Computed values

1. oxygen vacancy in amorphous gallium–zinc oxide (Ga:Zn atomic ratio 5:1), EF at CBM, ½O2 as reference state, 174-atom structure no. 2: HSE06 (relaxed in HSE06) (remark: a learned potential made the glass; not checked against measurements) lowest formation energy plus long-range migration barrier (charge +2) 5.29 eV
2. gaseous CH2FCN, name: fluoroacetonitrile: binary-encounter-Bethe (BEB) theory on Hartree-Fock orbitals with an ωB97M-V threshold (remark: not checked against measurements; its ionization threshold is unsure) electron-impact ionization rate coefficient (Maxwellian electrons, kT = 2 eV) 3.4e-17 m³/s, electron-impact ionization rate coefficient (Maxwellian electrons, kT = 3 eV) 4.4e-16 m³/s, electron-impact ionization rate coefficient (Maxwellian electrons, kT = 5 eV) 4.2e-15 m³/s, electron-impact ionization rate coefficient (Maxwellian electrons, kT = 10 eV) 2.9e-14 m³/s